First-principles data

Fr2NiCl6 in Fm-3m, (110) surface, 7.3 Å film by r2SCAN meta-GGA → surface energy 0.13 J/m²
monoclinic ordered FrCl0.4I0.6 in C2/m by r2SCAN meta-GGA → electron effective mass 0.34 electron masses
Ba2LaRuO6 in R-3, neutral La-on-Ba antisite, 30-atom cell by HSE06 hybrid DFT (remark: not the ground state) → theoretical gap between filled and empty levels 0.188 eV, net spin moment of the cell 8 μB, largest spin moment on one atom 1.852 μB
Rb2MnCu2Te4, (110) film, about 8 Å thick (on the ordered crystal's own axes) by DFT-LDA → work function 4.35 eV
Hf2Pt9Ga in P4/mmm, neutral Pt vacancy (site 3 of 4), 24-atom cell, from the pure elements by DFT (PBEsol) → formation energy 2.41 eV
orthorhombic Ni7Cu5 in Pmm2 by DFT (PBEsol) → density of states within about 0.4 eV of the Fermi level 1.236 states/eV per atom, spin polarisation near the Fermi level -35.11 %, largest spin moment on one atom 0.434 μB
monoclinic CaPt2AuO6 in C2/m, B on the O site (3-fold site), 1 in 18 by HSE03 → density of states within about 0.4 eV of the Fermi level 0.152 states/eV per atom
orthorhombic Mg3RhGa2 in Immm, (010) facet, 8.8 Å film by r2SCAN meta-GGA → work function 4.20 eV
trigonal LaAl2C2 in P-3m1, (10-11) facet, 5.5 Å film by vdW-DF3-opt1 → work function 2.54 eV
rhombohedral Au2Ag3 in R-3m, (0001) facet, 11.8 Å film by SCAN+rVV10 → work function 4.70 eV
orthorhombic SrV3O7 in Pmmn by HISS → theoretical widest gap near the Fermi level 4.893 eV, theoretical gap between filled and empty levels 4.893 eV, largest spin moment on one atom 0.796 μB
InSbO3 in R3m, (11-20) surface, 8.9 Å film by HSE06 hybrid DFT → theoretical smallest direct gap 4.328 eV